Computed values

[r²SCAN+U ΔSCF] orthorhombic lanthanum scandate: Stokes shift of Ce³⁺ = 0.54 eV
[r²SCAN+U ΔSCF] SrAlSiN3 (space group Cc): Stokes shift of Ce³⁺ = 0.35 eV
[r²SCAN+U ΔSCF] Tl2LaCl5 (space group Pnma): Stokes shift of Ce³⁺ = 0.14 eV
[r²SCAN+U ΔSCF] SrLa2SnO6 (space group R-3) (remark: in a strongly distorted host): Stokes shift of Ce³⁺ = 1.06 eV
[r²SCAN+U ΔSCF] Y2Si4CN6 (space group P21/c), site: Y1: Stokes shift of Ce³⁺ = 0.48 eV
[r²SCAN+U ΔSCF] yttrium aluminum garnet (YAG): Stokes shift of Ce³⁺ = 0.33 eV
[r²SCAN+U ΔSCF] TlLaP2S6 (space group P21/c): Stokes shift of Ce³⁺ = 0.52 eV
[r²SCAN+U ΔSCF] Sr3Ga3SbSi2O14 (space group P321): Stokes shift of Ce³⁺ = 0.32 eV